First-principles data

crystal & system & theory & remark & result \\
\hline
the reaction CH2CC* → CH2* + C2* on Si-terminated hexagonal MoSi2(10-11) & - & rev-vdW-DF2 & not checked against measurements & ΔE of reaction with adsorbates at infinite separation 0.14 eV \\
splitting of chemisorbed Mo(CH2CCH2) into a molybdenum adatom and adsorbed CH2CCH2 on Mo(111) & - & rev-vdW-DF2 & this method puts whole depositions too far uphill & ΔE of reaction with adsorbates at infinite separation 0.24 eV \\
AlCl2I(a) → AlClI(a) + Cl(a) on RhAl(110)-Al/Rh & - & r2SCAN+rVV10//rev-vdW-DF2 & this method puts whole depositions too far uphill; a pose with a barely broken bond is lower & ΔE of reaction with adsorbates at infinite separation -0.01 eV \\
hydroxylated (-111) surface of monoclinic ZrO2, with 4.5 bridging OH groups per nm² & reaction OH* + Hacac → acac* + H2O (Hacac = acetylacetone (enol)), slab cell with a surface area of 1.33 nm² & optB88-vdW//r2SCAN+rVV10 & not checked against measurements & final-state energy with products adsorbed, relative to reactants at infinite separation -1.45 eV; reaction energy from the separated reactants to the separated products -0.40 eV; net reaction energy with reactants and products at infinite separation and the surface annealed -0.56 eV; energy required to desorb the gaseous product 1.05 eV \\